Simulation summary

interstitial oxygen near the interface between amorphous ZrO2 and the underlying amorphous Al2O3 (interface 1, depth 4.9 Å into a-Al2O3, CN(Al) = 2 and CN(O) = 1 for charge +2, CN(Al) = 4 for charge -2) was studied in HISS (remark: one site in one model; shallow levels aren't counted; includes a wider rearrangement of the stack), where its stable defect charge at EF − EV = 0, with EV that of a-ZrO2 equals 2 e and its stable charge state with the Fermi level at the conduction band minimum of a-ZrO2 equals -2 e.